When WPd3 in P63/mmc (on the lattice of WRh3) is calculated with DFT-LDA, the calculated band gap Eg is 0.00 eV.
We ran r2SCAN+D3(BJ) on HfSn2GeN4 in No. 8 and found that its calculated band gap Eg is 1.44 eV.
We ran DD-PBE0 on α-quartz silica (biaxially strained by +1% in the (0001) plane) and found that its calculated band gap Eg is 10.33 eV. When unstrained SiO2 (quartz, P3121) is measured, the band gap is 9.0 eV (approximate).
We ran HSE06 hybrid DFT on YRuCu in Imma (-1% biaxial strain in the (001) plane) and found that its calculated band gap Eg is 0.00 eV.